crystal; case; method; remark; lower bound on log₁₀(r_Mo(110)/r_Si3N4) for hydroxylated Si3N4 at 250 °C; lower bound on log₁₀(r_Mo(110)/r_Si3N4) for hydroxylated Si3N4 at 550 °C; upper limit of log10 of the uptake rate on Mo(110) over that on hydroxylated Si3N4 at 250 °C; upper limit of log10 of the uptake rate on Mo(110) over that on hydroxylated Si3N4 at 550 °C
bare Mo(110) versus β-Si3N4(0001) with 6.0 OH and 6.0 NH per nm²; "initial uptake of MoCl5 after the inhibitor pyridine (100 Pa; a full layer wherever it stays), partial pressure of the precursor: 10 Pa"; transition-state theory on r2SCAN+rVV10 (no better than guessing on published processes); "this method missed its lab check on sticking probabilities; first steps on ideal surfaces, not a film's selectivity; the limits are for a further step that takes 1 s or no time; the slab has a lower form; this approach missed its lab check on selectivity; uptake on Mo(110) may be too high; uptake on hydroxylated Si3N4 may be too high"; 0.0; 0.0; 4.8; 4.7